With DFT (PBE), we obtain for geikielite (MgTiO3) (space group R-3) a magnetic moment of 0.00 μB per atom.
With r2SCANh, we obtain for Lu$_3$CsO$_5$ (space group C2/m) a theoretical least direct gap of 3.61 eV, a density of 8.12 g/cm³ and an energy above competing phases of 95 meV/atom.
Calculations on KHF$_2$ (space group C2) with r2SCAN meta-GGA yield a theoretical band gap of 7.92 eV.
Calculations on U4Ru7Ge6 (space group Im-3m) with DFT (PBE) yield a density of 12.09 g/cm³, an energy above competing phases of -113 meV/atom, a cohesive energy of 6.07 eV/atom and a states at Fermi level of 1.37 per eV per atom.